At the LDA level, the (001) surface of OsO2 (space group P42/mnm) (8.0 Å film) (remark: doubtful: it includes the strain energy of another functional's geometry) shows a surface energy of 2.6 J/m². At the PBEsol level, the (100) surface of MnP-type FeP (space group Pnma) (7.6 Å film) (remark: not the ground state) shows a surface energy of 2.9 J/m². At the r2SCAN level, Cl substituting for O (site 1 of 3) in Ta2O5 (space group Cmmm) (10% Cl) shows a lattice constant a of 3.808 Å, a lattice constant b of 12.94 Å, a lattice constant c of 4.224 Å, a mean distance from the doped site to its 2 nearest neighbours of 2.409 Å and a change in volume per atom of 7.220 %. At the r2SCAN level, ScSbSe2Te (space group R3m) shows a mean electron effective mass of 0.78 electron masses.